Calculations on Al8Sb5As3 (space group R3, rhombohedral) with PET-OMAD-S+D3(BJ) (machine-learned potential) yield an average volume per atom of 23.3 Å3/atom.
With MS-B86bl, we obtain for BaSrYAsO6 (space group F-43m, cubic) an average volume per atom of 13.8 Å3/atom.